First-principles data

Task: estimate the PBEsol result for rutile manganese(IV) oxide (remark: not the ground state; doubtful).
Answer: density of states within about 0.2 eV of the Fermi energy 0.213 states/eV per atom and DOS spin polarization near E_F 34.46 %

Task: estimate the PBEsol result for ordered K5AuAs1.5P0.5 (P3m1) (remark: doubtful).
Answer: m_h* (harmonic average over directions) 2.483 m_e